Calculated properties

Task: estimate the PET-MAD (a learned potential) result for a Σ5(210) copper grain boundary with carbon segregated to interstitial site 1 in a 2-fold supercell.
Answer: average segregation energy per defect -0.697 eV, γGB 0.581 J/m^2 and GB excess volume 0.424 Å

Q: What does PET-MAD (a learned potential) give for a Σ5(210) GB in Rh with B substituted at the compressed site?
A: The average segregation energy per defect is -1.05 eV and the GB excess volume is 0.564 Å.

Task: estimate the r2SCAN result for the Ru(10-15) GB with C_i at site 2.
Answer: average segregation energy per defect -1.36 eV, γGB 1.23 J/m^2, GB excess volume 0.299 Å and specific GB resistivity γ 0.7184 fΩ m²

Task: estimate the PET-MAD (a learned potential) result for a Σ19(116) grain boundary in W with Cl in hole 1 and Cl in hole 2 and its tight atom taken out.
Answer: average segregation energy per defect -3.26 eV, γGB -0.985 J/m^2 and GB excess volume 1.50 Å

Q: What does PET-MAD (a learned potential) give for a (10-13) grain boundary in ruthenium with host atoms replaced by chlorine at the open site and sulfur at the compact site?
A: The average segregation energy per defect is -0.86 eV and the GB excess volume is 1.39 Å.

Q: What does PET-MAD (a learned potential) give for the Ru (20-21) GB with V_Ru (loose site, 2× cell)?
A: The average segregation energy per defect is -0.149 eV, the γGB is 1.53 J/m^2 and the GB excess volume is 0.371 Å.

Task: estimate the r²SCAN (our DFT code, on a learned potential's structure, mesh ang: 32) result for a Σ3(111) grain boundary in Cu, second form, with C in hole 1 and its roomy atom taken out and S for its tight atom, in a 4-fold cell.
Answer: average segregation energy per defect -0.343 eV and γGB 0.182 J/m^2

Task: estimate the PET-MAD (a learned potential) result for a Σ17(410) grain boundary in Mo, second form, with C in hole 2 and its tight atom taken out.
Answer: average segregation energy per defect -2.35 eV, γGB 1.27 J/m^2 and GB excess volume 0.385 Å

Task: estimate the r2SCAN result for a Σ = 3 (111) boundary in copper with the atom at its spacious site removed and the atom at its crowded site replaced by sulfur (3-fold cell).
Answer: average segregation energy per defect -0.229 eV, γGB 0.722 J/m^2, GB excess volume 1.43 Å and specific GB resistivity γ 1.138 fΩ m²

Q: What does r2SCAN give for the H-segregated Σ5(310) boundary in W (interstitial position 1)?
A: The average segregation energy per defect is -1.06 eV, the GB excess volume is 0.372 Å and the specific GB resistivity γ is 1.172 fΩ m².

Q: What does r2SCAN give for a Σ5(210) grain boundary in Ir with P for its tight atom?
A: The average segregation energy per defect is -1.90 eV, the γGB is -0.215 J/m^2, the GB excess volume is 1.07 Å and the specific GB resistivity γ is 1.002 fΩ m².

Task: estimate the PET-MAD (a learned potential) result for a Σ27(115) grain boundary in Ir, second form, with its tight atom taken out.
Answer: average segregation energy per defect -1.06 eV, γGB 1.97 J/m^2 and GB excess volume 0.352 Å

Task: estimate the r²SCAN (VASP, on a learned potential's structure, mesh ang: 32) result for the O-segregated Σ13(134) molybdenum grain boundary (interstitial position 2).
Answer: average segregation energy per defect -2.48 eV and γGB 0.366 J/m^2

Task: estimate the r2SCAN result for a Σ3(111) grain boundary in Cu with its tight atom taken out, in a 3-fold cell.
Answer: average segregation energy per defect -0.0227 eV, γGB 1.14 J/m^2 and GB excess volume 0.504 Å

Task: estimate the PET-MAD (a learned potential) result for a Σ27(115) grain boundary in Ir with substitutional S at the loose site.
Answer: average segregation energy per defect -1.93 eV and GB excess volume 0.817 Å

Q: What does LDA (VASP, on a learned potential's structure) give for a Σ13(510) grain boundary in W with B in hole 1 and B in hole 3?
A: The average segregation energy per defect is -3.29 eV.

Task: estimate the PET-MAD (a learned potential) result for a Σ9(114) molybdenum grain boundary with carbon in interstice 2 and sulfur substituted at the spacious site.
Answer: average segregation energy per defect -1.03 eV, γGB 0.276 J/m^2 and GB excess volume 1.30 Å

Task: estimate the r2SCAN result for a Σ19(331) grain boundary in Co with N in hole 1.
Answer: average segregation energy per defect -0.808 eV, γGB 0.381 J/m^2, GB excess volume 0.395 Å and specific GB resistivity γ 0.9717 fΩ m²

Q: What does PET-MAD (a learned potential) give for a Σ9(114) boundary in molybdenum with its crowded atomic site left vacant?
A: The average segregation energy per defect is -2.63 eV, the γGB is 1.86 J/m^2 and the GB excess volume is 0.226 Å.

Q: What does r2SCAN give for the Cu Σ3(111) grain boundary (structure 2, 10-fold supercell) with O at interstitial site 1?
A: The average segregation energy per defect is -0.273 eV, the γGB is 0.00719 J/m^2, the GB excess volume is 0.0729 Å and the specific GB resistivity γ is 0.2791 fΩ m².

Q: What does r²SCAN (our DFT code, on a learned potential's structure, coarse mesh) give for the Rh Σ5(210) GB with S_i (site 1) + C_i (site 2)?
A: The average segregation energy per defect is -1.06 eV and the γGB is -0.641 J/m^2.

Task: estimate the PET-MAD (a learned potential) result for a Σ11(113) grain boundary in Ir with Cl in hole 1.
Answer: average segregation energy per defect -1.59 eV, γGB -1.62 J/m^2 and GB excess volume 1.33 Å

Task: estimate the r2SCAN result for Co Σ5(100) twist GB + F_i (site 3) + N_Co (loose site) + B_Co (tight site).
Answer: average segregation energy per defect -1.29 eV, γGB -0.785 J/m^2, GB excess volume 0.963 Å and specific GB resistivity γ 1.217 fΩ m²

Task: estimate the r2SCAN result for the Ru(10-15) GB with S_i at site 2.
Answer: average segregation energy per defect -2.06 eV, γGB 0.903 J/m^2, GB excess volume 0.494 Å and specific GB resistivity γ 0.8472 fΩ m²

Task: estimate the r2SCAN result for the Ru(11-21) GB with O_i at site 1.
Answer: average segregation energy per defect -0.906 eV, γGB 0.328 J/m^2, GB excess volume 0.442 Å and specific GB resistivity γ 0.7638 fΩ m²

Task: estimate the PET-MAD (a learned potential) result for a Σ27(115) Ir GB with Si_i in cavity 1.
Answer: average segregation energy per defect -0.798 eV and GB excess volume 0.631 Å

Q: What does r2SCAN give for the Σ13(320) boundary of Mo with S segregated to both interstitial position 3 and the compact substitutional site?
A: The average segregation energy per defect is -2.03 eV, the γGB is 0.148 J/m^2, the GB excess volume is 0.920 Å and the specific GB resistivity γ is 1.221 fΩ m².

Q: What does PET-MAD (a learned potential) give for the O-segregated Σ13(320) tungsten grain boundary (interstitial position 1)?
A: The average segregation energy per defect is -2.74 eV and the GB excess volume is 0.358 Å.

Task: estimate the r²SCAN (VASP, on a learned potential's structure, coarse mesh) result for Rh Σ11(113) GB + Si (interstitial, site 1).
Answer: average segregation energy per defect -0.337 eV

Q: What does r²SCAN (VASP, on a learned potential's structure, coarse mesh) give for the Rh Σ13(320) GB with interstitial S (site 1), substitutional Si (expanded site) and substitutional P (compressed site)?
A: The average segregation energy per defect is -1.15 eV and the γGB is -0.549 J/m^2.

Task: estimate the PET-MAD (a learned potential) result for the Σ3(111) GB of Mo with O_i at site 1 and C_i at site 3.
Answer: average segregation energy per defect -1.50 eV, γGB -0.989 J/m^2 and GB excess volume 1.06 Å

Task: estimate the r²SCAN (our DFT code) result for a Σ9(221) grain boundary in Co with P in hole 1.
Answer: average segregation energy per defect -0.482 eV and γGB 0.87 J/m^2